{"compound": "TaW", "space_group": "No. 65", "method": "r²SCAN", "elongation of the equilibrium morphology": 1.02, "equilibrium morphology flatness": 1.02, "area-averaged γ of the equilibrium crystal shape (ECS) [J m⁻²]": 3.11, "5 nm particle formation energy [eV/atom]": 0.354, "sphericity of the Wulff shape": 0.94}
{"compound": "MnCo₃B₄", "space_group": "No. 6", "method": "r²SCAN", "elongation of the equilibrium morphology": 1.1, "equilibrium morphology flatness": 1.11, "surface area fraction of the dominant form on the equilibrium crystal shape [%]": 35, "area-averaged γ of the equilibrium crystal shape (ECS) [J m⁻²]": 2.31, "5 nm particle formation energy [eV/atom]": -0.129, "sphericity of the Wulff shape": 0.92}
{"compound": "orthorhombic triiron boride", "method": "r²SCAN", "elongation of the equilibrium morphology": 1.022, "equilibrium morphology flatness": 1.02, "area-averaged γ of the equilibrium crystal shape (ECS) [J m⁻²]": 2.68, "5 nm particle formation energy [eV/atom]": 0.046, "sphericity of the Wulff shape": 0.97}
{"compound": "USn₂", "space_group": "No. 65", "method": "r²SCAN", "elongation of the equilibrium morphology": 1.08, "equilibrium morphology flatness": 1.07, "surface area fraction of the dominant form on the equilibrium crystal shape [%]": 39, "area-averaged γ of the equilibrium crystal shape (ECS) [J m⁻²]": 0.933, "5 nm particle formation energy [eV/atom]": -0.119, "sphericity of the Wulff shape": 0.94}
{"compound": "Ca₂Pd₂Sn", "space_group": "No. 15", "method": "r2SCAN+rVV10", "elongation of the equilibrium morphology": 1.03, "equilibrium morphology flatness": 1, "surface area fraction of the dominant form on the equilibrium crystal shape [%]": 17, "area-averaged γ of the equilibrium crystal shape (ECS) [J m⁻²]": 1.061, "5 nm particle formation energy [eV/atom]": -0.624, "sphericity of the Wulff shape": 0.96}
{"compound": "BaMg₂In₂", "space_group": "No. 139", "method": "r2SCAN+rVV10", "elongation of the equilibrium morphology": 1, "equilibrium morphology flatness": 1.06, "surface area fraction of the dominant form on the equilibrium crystal shape [%]": 44, "area-averaged γ of the equilibrium crystal shape (ECS) [J m⁻²]": 0.82, "5 nm particle formation energy [eV/atom]": -0.228, "sphericity of the Wulff shape": 0.96}
{"compound": "YAlC", "space_group": "No. 63", "method": "r²SCAN", "elongation of the equilibrium morphology": 1.06, "equilibrium morphology flatness": 1.062, "surface area fraction of the dominant form on the equilibrium crystal shape [%]": 47, "area-averaged γ of the equilibrium crystal shape (ECS) [J m⁻²]": 1.39, "5 nm particle formation energy [eV/atom]": -0.317, "sphericity of the Wulff shape": 0.88}
{"compound": "Li₂Ac₂Sn₃", "space_group": "No. 63", "method": "r2SCAN+rVV10", "elongation of the equilibrium morphology": 1.01, "equilibrium morphology flatness": 1.126, "surface area fraction of the dominant form on the equilibrium crystal shape [%]": 30, "area-averaged γ of the equilibrium crystal shape (ECS) [J m⁻²]": 0.94, "5 nm particle formation energy [eV/atom]": -0.569, "sphericity of the Wulff shape": 0.96}
{"compound": "FeVMoO₇", "space_group": "No. 2", "method": "r2SCAN+U", "elongation of the equilibrium morphology": 1.41, "equilibrium morphology flatness": 1.739, "surface area fraction of the dominant form on the equilibrium crystal shape [%]": 50, "area-averaged γ of the equilibrium crystal shape (ECS) [J m⁻²]": 0.33, "5 nm particle formation energy [eV/atom]": -1.954}
{"compound": "FeSb₂O₆", "space_group": "No. 136", "method": "r²SCAN", "elongation of the equilibrium morphology": 1.1, "equilibrium morphology flatness": 1, "area-averaged γ of the equilibrium crystal shape (ECS) [J m⁻²]": 0.88, "5 nm particle formation energy [eV/atom]": -1.473, "sphericity of the Wulff shape": 0.93, "{001} Wulff area fraction [%]": 16.2}
{"compound": "Sc₅Se₄S", "space_group": "No. 87", "method": "r²SCAN", "elongation of the equilibrium morphology": 1, "equilibrium morphology flatness": 1.01, "surface area fraction of the dominant form on the equilibrium crystal shape [%]": 66, "area-averaged γ of the equilibrium crystal shape (ECS) [J m⁻²]": 0.53, "5 nm particle formation energy [eV/atom]": -1.774, "sphericity of the Wulff shape": 0.81}
{"compound": "Nb₄GeC₃", "space_group": "No. 194", "method": "r²SCAN", "elongation of the equilibrium morphology": 1.07, "equilibrium morphology flatness": 1, "surface area fraction of the dominant form on the equilibrium crystal shape [%]": 32.1, "area-averaged γ of the equilibrium crystal shape (ECS) [J m⁻²]": 2.10, "5 nm particle formation energy [eV/atom]": -0.402, "sphericity of the Wulff shape": 0.95}
{"compound": "dihafnium nitride (Hf₂N)", "space_group": "No. 136", "method": "r²SCAN", "elongation of the equilibrium morphology": 1.04, "equilibrium morphology flatness": 1, "surface area fraction of the dominant form on the equilibrium crystal shape [%]": 49, "area-averaged γ of the equilibrium crystal shape (ECS) [J m⁻²]": 2.25, "5 nm particle formation energy [eV/atom]": -1.100, "sphericity of the Wulff shape": 0.94}
{"compound": "LuFe₁₀Si₂", "space_group": "No. 71", "method": "r²SCAN", "elongation of the equilibrium morphology": 1.008, "equilibrium morphology flatness": 1.04, "surface area fraction of the dominant form on the equilibrium crystal shape [%]": 17, "area-averaged γ of the equilibrium crystal shape (ECS) [J m⁻²]": 2.18, "5 nm particle formation energy [eV/atom]": 0.019, "sphericity of the Wulff shape": 0.97}
{"compound": "Co₉Ge₄B₂", "space_group": "No. 121", "method": "r²SCAN", "elongation of the equilibrium morphology": 1.051, "equilibrium morphology flatness": 1, "surface area fraction of the dominant form on the equilibrium crystal shape [%]": 33, "area-averaged γ of the equilibrium crystal shape (ECS) [J m⁻²]": 1.76, "5 nm particle formation energy [eV/atom]": 0.043, "sphericity of the Wulff shape": 0.94}
{"compound": "Lu2O2(O2)", "space_group": "C2/m", "method": "r²SCAN", "elongation of the equilibrium morphology": 1.124, "equilibrium morphology flatness": 1.04, "surface area fraction of the dominant form on the equilibrium crystal shape [%]": 59, "area-averaged γ of the equilibrium crystal shape (ECS) [J m⁻²]": 1.11, "5 nm particle formation energy [eV/atom]": -3.077, "sphericity of the Wulff shape": 0.84}
{"compound": "Cu2ZnGeTe3S", "space_group": "Cm", "method": "r2SCAN+rVV10", "elongation of the equilibrium morphology": 1.04, "equilibrium morphology flatness": 1.06, "surface area fraction of the dominant form on the equilibrium crystal shape [%]": 18, "area-averaged γ of the equilibrium crystal shape (ECS) [J m⁻²]": 0.527, "5 nm particle formation energy [eV/atom]": -0.166, "sphericity of the Wulff shape": 0.96}
{"compound": "Hf₂NbTl", "space_group": "No. 123", "method": "r²SCAN", "elongation of the equilibrium morphology": 1, "equilibrium morphology flatness": 1.19, "surface area fraction of the dominant form on the equilibrium crystal shape [%]": 28, "area-averaged γ of the equilibrium crystal shape (ECS) [J m⁻²]": 1.726, "5 nm particle formation energy [eV/atom]": 0.241, "sphericity of the Wulff shape": 0.94}
{"compound": "Ba₂Ir₃O₈", "space_group": "No. 12", "method": "r²SCAN", "elongation of the equilibrium morphology": 1.29, "equilibrium morphology flatness": 1.171, "surface area fraction of the dominant form on the equilibrium crystal shape [%]": 25, "area-averaged γ of the equilibrium crystal shape (ECS) [J m⁻²]": 0.84, "5 nm particle formation energy [eV/atom]": -1.478, "sphericity of the Wulff shape": 0.92}
{"compound": "MgZr₅N₆", "space_group": "No. 12", "method": "r²SCAN", "elongation of the equilibrium morphology": 1, "equilibrium morphology flatness": 1.01, "area-averaged γ of the equilibrium crystal shape (ECS) [J m⁻²]": 1.54, "5 nm particle formation energy [eV/atom]": -1.674, "sphericity of the Wulff shape": 0.81}
{"compound": "Bi2CuO4", "space_group": "P4/ncc", "method": "r²SCAN", "elongation of the equilibrium morphology": 1, "equilibrium morphology flatness": 1.374, "area-averaged γ of the equilibrium crystal shape (ECS) [J m⁻²]": 0.60, "5 nm particle formation energy [eV/atom]": -1.087}
{"compound": "SmAuSb₂", "space_group": "No. 129", "method": "r2SCAN+rVV10", "elongation of the equilibrium morphology": 1.06, "equilibrium morphology flatness": 1, "surface area fraction of the dominant form on the equilibrium crystal shape [%]": 26, "area-averaged γ of the equilibrium crystal shape (ECS) [J m⁻²]": 0.94, "5 nm particle formation energy [eV/atom]": -0.615, "sphericity of the Wulff shape": 0.97}
{"compound": "Sc₄TiN₅", "space_group": "No. 71", "method": "r²SCAN", "elongation of the equilibrium morphology": 1, "equilibrium morphology flatness": 1.001, "area-averaged γ of the equilibrium crystal shape (ECS) [J m⁻²]": 1.36, "5 nm particle formation energy [eV/atom]": -1.991, "sphericity of the Wulff shape": 0.81}
{"compound": "Pr₆P₅", "space_group": "No. 12", "method": "r2SCAN+rVV10", "elongation of the equilibrium morphology": 1.01, "equilibrium morphology flatness": 1.011, "surface area fraction of the dominant form on the equilibrium crystal shape [%]": 60, "area-averaged γ of the equilibrium crystal shape (ECS) [J m⁻²]": 0.90, "5 nm particle formation energy [eV/atom]": -1.389, "sphericity of the Wulff shape": 0.83}
{"compound": "indium orthoniobate (InNbO₄)", "space_group": "No. 13", "method": "r²SCAN", "elongation of the equilibrium morphology": 1.27, "equilibrium morphology flatness": 1.15, "surface area fraction of the dominant form on the equilibrium crystal shape [%]": 36, "area-averaged γ of the equilibrium crystal shape (ECS) [J m⁻²]": 1.08, "5 nm particle formation energy [eV/atom]": -2.402, "sphericity of the Wulff shape": 0.90}
{"compound": "CaMgPd", "space_group": "No. 62", "method": "r²SCAN", "elongation of the equilibrium morphology": 1.03, "equilibrium morphology flatness": 1.026, "surface area fraction of the dominant form on the equilibrium crystal shape [%]": 32, "area-averaged γ of the equilibrium crystal shape (ECS) [J m⁻²]": 0.85, "5 nm particle formation energy [eV/atom]": -0.456, "sphericity of the Wulff shape": 0.95}
{"compound": "monostrontium ruthenate (SrRuO₃)", "space_group": "No. 62", "method": "r²SCAN", "elongation of the equilibrium morphology": 1.07, "equilibrium morphology flatness": 1.03, "surface area fraction of the dominant form on the equilibrium crystal shape [%]": 24.6, "area-averaged γ of the equilibrium crystal shape (ECS) [J m⁻²]": 1.34, "5 nm particle formation energy [eV/atom]": -1.924, "sphericity of the Wulff shape": 0.95}
{"compound": "CrB-type ScSi", "space_group": "Cmcm", "method": "r²SCAN", "elongation of the equilibrium morphology": 1.11, "equilibrium morphology flatness": 1.02, "surface area fraction of the dominant form on the equilibrium crystal shape [%]": 66, "area-averaged γ of the equilibrium crystal shape (ECS) [J m⁻²]": 1.29, "5 nm particle formation energy [eV/atom]": -0.671, "sphericity of the Wulff shape": 0.88}
{"compound": "CaPt₅Si₁₂", "space_group": "No. 12", "method": "r²SCAN", "elongation of the equilibrium morphology": 1.04, "equilibrium morphology flatness": 1.247, "surface area fraction of the dominant form on the equilibrium crystal shape [%]": 19, "area-averaged γ of the equilibrium crystal shape (ECS) [J m⁻²]": 1.16, "5 nm particle formation energy [eV/atom]": -0.324, "sphericity of the Wulff shape": 0.94}
{"compound": "Gd₃AsS₂", "space_group": "No. 164", "method": "r2SCAN+rVV10", "elongation of the equilibrium morphology": 1, "equilibrium morphology flatness": 1.01, "surface area fraction of the dominant form on the equilibrium crystal shape [%]": 99, "area-averaged γ of the equilibrium crystal shape (ECS) [J m⁻²]": 0.89, "5 nm particle formation energy [eV/atom]": -1.956, "sphericity of the Wulff shape": 0.81}
{"compound": "Dy₂PtSn", "space_group": "No. 11", "method": "r2SCAN+rVV10", "elongation of the equilibrium morphology": 1.06, "equilibrium morphology flatness": 1.059, "surface area fraction of the dominant form on the equilibrium crystal shape [%]": 27, "area-averaged γ of the equilibrium crystal shape (ECS) [J m⁻²]": 1.21, "5 nm particle formation energy [eV/atom]": -0.893, "sphericity of the Wulff shape": 0.91}
{"compound": "Mg3ZnS4", "space_group": "P-43m", "method": "r²SCAN", "elongation of the equilibrium morphology": 1, "equilibrium morphology flatness": 1, "surface area fraction of the dominant form on the equilibrium crystal shape [%]": 100, "area-averaged γ of the equilibrium crystal shape (ECS) [J m⁻²]": 0.638, "5 nm particle formation energy [eV/atom]": -1.353, "sphericity of the Wulff shape": 0.90}